Calculated properties

| compound | symmetry | system | functional | result |
|---|---|---|---|---|
| AuPS4 | P-1 | (01-1) surface | r²SCAN+rVV10 | γ_surf 0.12 J m-2 |
| RbAu4Sb4 | P42/nmc | - | Meep, on r²SCAN | extinction ratio of the wire grid at 248 nm 18.1 dB; wire-grid polarizer transmittance at 248 nm 43 % |
| orthorhombic ScTeBr | No. 59 | - | a photodiode's simulation (drift-diffusion, with HSE06's gap and AMSET on r²SCAN's bands) | photodiode f_3dB 1.95 GHz; product of 3 dB bandwidth and QE 1.95 GHz; saturation current density J_sat 108.9 A/cm²; quantum efficiency under 193 nm illumination 100 % |
| Ba2MnS3 | Pnma | - | DFT-HSE06 | theoretical min. direct gap 2.78 eV |